Simulation summary

HSE06 hybrid DFT gives RbMnVI6 (C2) a calculated minimum vertical gap between the valence and conduction bands of 1.74 eV and a calculated band gap with SOC of 1.45 eV. r²SCAN shifted to the HSE06 gap gives Ba2AgPuO6 (I4/m) a refractive index for 589 nm light polarised normal to the c axis of 2.83 and a nc(589 nm) of 2.69. r2SCAN meta-GGA gives Ba3MgIr2O9 (P6_3/mmc) a bulk modulus divided by modulus of rigidity of 2.07, a speed of sound (longitudinal) of 5.04 km s⁻¹, a transverse sound velocity of 2.73 km s⁻¹, a mean sound velocity vm of 3.05 km s⁻¹, a Debye temp. of 380 K and a minimum lattice thermal conductivity of 1.0 W/m-K. r²SCAN+rVV10 gives HgAs2 (C2/m) a plasma frequency ωp of 2.26 eV, a vF,rms of 6.79 ×10⁵ m/s, a bulk resistivity × electron mean free path of 70.9 ×10⁻¹⁶ Ω m², a plasma frequency along the direction where it is lowest of 1.16 eV, a largest principal plasma frequency of 3.43 eV and a resistivity–mean free path product along the best axis of 35.5 ×10⁻¹⁶ Ω m². r2SCAN meta-GGA predicts that orthorhombic perovskite calcium ruthenium trioxide has a real part of the relative permittivity at 633 nm of 5.9 and an absorptive part ε2 of the complex permittivity for 633 nm light of 1.4. r2SCAN meta-GGA predicts that Sc6MgNi2 (Immm) has a hyperbolic window width of 0.00 eV and an interband ε2 averaged over 800–2500 nm of 40. r²SCAN+rVV10 gives SrInBi (P3m1) a splitting of the top two valence bands of 1.03 eV. r2SCAN meta-GGA predicts that Ca8RhIn2 (C2/m) has an average volume per atom of 31.3 Å^3/atom.